Simulation summary

orthorhombic ZnSnO3 (Amm2, orthorhombic) was studied in rigid-ion Morse (force field), where its lowest zone-centre optic mode frequency (negative when imaginary) equals -56.88 cm-1.
Within DFT-r2SCAN, tetragonal Ni7GaAs2 (I4/mmm, tetragonal) is found to have a 589 nm reflectivity of 63.53 %, a refractive index at a wavelength of 589 nm of 2.237, a k at 589 nm of 3.750, a refractive index at a wavelength of 193 nm of 1.723 and a k at 193 nm of 1.820.
Within GW (G0W0 from PBEsol), cubic Se (Pm-3m, cubic) is found to have an electronic density of states near the Fermi level (within about 0.2 eV) of 0.465 states/eV per atom and an avg. Fermi velocity v_F of 16.71 10⁵ m/s.
rhombohedral K4CdAs2 (R-3m, rhombohedral) was studied in DFT-r2SCAN, where its calculated smallest direct gap equals 1.065 eV.
Within DFT-HSE06, rhombohedral CdBeSSe (R3m, rhombohedral) is found to have a cell volume per atom of 21.1 Å³/atom.
Within HSE12, cubic CoPd7 (Fm-3m, cubic) is found to have a bulk modulus of 168 GPa.
Within DFT-r2SCAN, monoclinic Ga2Si2S7 (C2/m, monoclinic) is found to have a cell volume per atom of 21.7 Å³/atom.
Within BEEF-vdW, tetragonal MnNiSi4 (P4/mmm, tetragonal) is found to have a formation energy of -0.24 eV/atom.